{"formula": "B2 PrMg(100) deposited on cubic CaS(100)", "xc": "r2SCAN+rVV10", "remark": "this method failed a lab check: work of separation", "ideal work of separation [J/m^2]": 1.30}
{"formula": "hexagonal ZrB2(0001) deposited on hexagonal AlN(0001)B, fit 2", "xc": "r2SCAN+rVV10", "minimum interfacial distance [angstrom]": 2.48, "interface dipole (ID) [eV]": 1.21}
{"formula": "cubic InAs(110)/tetragonal InGaSb2(100) [zincblende (110)] junction", "xc": "r2SCAN+rVV10 with HSE06 band edges", "valence-band edge of InAs above that of InGaSb2 [eV]": -0.642, "conduction-band edge of InAs above that of InGaSb2 [eV]": -0.464}
{"formula": "Fm-3m Na2O(110) on I41/amd BaCu2O2(001), fit 2", "xc": "r2SCAN+rVV10", "ideal work of separation [J/m^2]": 1.23, "minimum interfacial distance [angstrom]": 1.77, "interface dipole (ID) [eV]": -0.316}
{"formula": "Pm-3m NbIr3(100) on Pm-3m BaZrO3(100)", "xc": "r2SCAN+rVV10", "remark": "this method failed a lab check: work of separation", "ideal work of separation [J/m^2]": 1.84}
{"formula": "Pnma Co2Si(001) on P42/mnm ZnSb2O6(100)", "xc": "r2SCAN+rVV10", "minimum interfacial distance [angstrom]": 1.67, "interface dipole (ID) [eV]": -1.23}
{"formula": "1T-PdTe2(0001) deposited on fluorite-type HgF2(111)", "xc": "r2SCAN+rVV10", "remark": "this method failed a lab check: work of separation", "ideal work of separation [J/m^2]": 0.797}
{"formula": "PdSi on InAs(110)", "xc": "r2SCAN meta-GGA", "energy per unit interface area [J/m^2]": 0.676}
{"formula": "Fm-3m Pt(111) on P2/c InTaO4(110)", "xc": "r2SCAN+rVV10 with HSE06 band edges", "remark": "this method failed a lab check: a barrier's change between two metals on one substrate", "electron Schottky barrier [eV]": 2.45, "hole Schottky barrier [eV]": 2.91}
{"formula": "HoNi4Al", "sg": "Cmmm", "case": "(100) surface, no spin", "xc": "r2SCAN meta-GGA", "work function Φ [eV]": 3.97}
{"formula": "P63/mmc Tm(0001) on P63mc GaN(0001)B, fit 4", "xc": "r2SCAN+rVV10", "remark": "this method failed a lab check: work of separation", "ideal work of separation [J/m^2]": 4.11}
{"formula": "orthorhombic YF3(010)/orthorhombic In4Te3(010) junction", "xc": "r2SCAN+rVV10 with HSE06 band edges", "valence-band edge of YF3 above that of In4Te3 [eV]": -6.23, "conduction-band edge of YF3 above that of In4Te3 [eV]": 3.62}